{"compound": "Ir(111) (clean surface)", "system": "ordered monolayer of the alcohol C18H38O (R-OH → RO* + ½ H2, R = octadecyl), 5.24 molecules per nm², 1 per cell", "method": "r²SCAN+rVV10 on rev-vdW-DF2 geometries", "remark": "not checked against measurements", "work function of the surface without the monolayer [eV]": 5.64}
{"compound": "bare Cu(110)", "system": "ordered monolayer of the amine C18H39N (R-NH2 → RNH2*, R = octadecyl), 5.58 molecules per nm², 1 per cell", "method": "optB88-vdW on rev-vdW-DF2 geometries", "remark": "not checked against measurements; noisy by about 0.05 eV", "work function of the surface without the monolayer [eV]": 4.77}